{"compound": "B1 calcia", "system": "Bi(Ca), 1 out of 16", "method": "GGA-PBEsol", "remark": "doubtful: the moment doesn't fit the electron count, so bands are partly filled on this k-mesh", "total magnetic moment per cell [μB]": 0.778, "maximum local spin moment [μB]": 0.139}
{"compound": "AlCu2BS4", "space_group": "I-4, tetragonal", "system": "(1 0 0) slab, 7.6 Å thin film", "method": "LDA", "electron affinity [eV]": 4.5}
{"compound": "MoTaSe4", "space_group": "Cm, monoclinic", "system": "2D sheet, 2L", "method": "HSE12s+SOC", "computed Eg [eV]": 0.2}
{"compound": "In3P2As", "space_group": "P63mc", "system": "(10-10) surface, 10.9 Å film", "method": "mBEEF", "ionization potential (IP) [eV]": 5.4}
{"compound": "AcKCl4", "space_group": "P4/mmm, tetragonal", "system": "neutral H(i), 24-atom simulation cell", "method": "r²SCAN", "remark": "doubtful", "maximum local spin moment [μB]": 0.884}
{"compound": "Sn3Ge4C", "space_group": "P3m1", "system": "neutral C vacancy, 32-atom cell", "method": "LDA", "near-Fermi-level density of states (DOS, window half-width ≈ 0.4 eV) [states/eV per atom]": 0.242}
{"compound": "HfGeO4 (hafnium germanate)", "space_group": "I4_1/a, tetragonal", "system": "Y(Hf), 1 out of 4", "method": "r²SCAN", "remark": "doubtful", "substitution energy E_sub [eV]": 2.6}
{"compound": "ScSeCl", "space_group": "Pmmn", "method": "PET-MAD-S 1.6+D3(BJ) (machine-learned potential)", "bulk modulus B [GPa]": 30}
{"compound": "Y5Sb3", "space_group": "P6_3/mcm, hexagonal", "system": "neutral Va(Sb), in the antimony-rich limit, using a cell of 32 atoms", "method": "GGA-PBEsol", "energy of formation [eV]": 4.2}
{"compound": "Ga6Ni2Co", "space_group": "P-3m1, trigonal", "method": "GGA-PBEsol", "near-Fermi-level density of states (DOS, window half-width ≈ 0.2 eV) [states/eV per atom]": 0.499}
{"compound": "Al3Ga2N5", "space_group": "R3m, rhombohedral", "system": "neutral Va(N) (site 1 of 5), 40-atom simulation cell", "method": "MVS", "remark": "doubtful", "total magnetic moment per cell [μB]": 0.122, "maximum local spin moment [μB]": 0.009}
{"compound": "Ga2AuMg2", "space_group": "C2/m, monoclinic", "system": "Ag(Mg) (9-fold site), 1 out of 12", "method": "PET-MAD-S 1.6 (machine-learned potential)", "substitution energy E_sub [eV]": 0.8}